Simulation summary

Compound; Space group; Method; Bulk modulus [GPa]
ZrCu2Si2; I4/mmm; r2SCAN meta-GGA; 155
monoclinic AgO4VZn; Cc; r2SCAN meta-GGA; 48
orthorhombic NaRhSi; Pnma; r2SCAN meta-GGA; 104
orthorhombic B4IrLu; Cmmm; r2SCAN meta-GGA; 244
monoclinic CeF6K3; P21/c; r2SCAN+U; 31
tetragonal AgGeInSe4; I-4; r2SCAN+rVV10; 37
cubic F6Tl2Zr; Fm-3m; r2SCAN+rVV10; 24
marcasite-type RuAs2; Pnnm; DFT (PBE); 150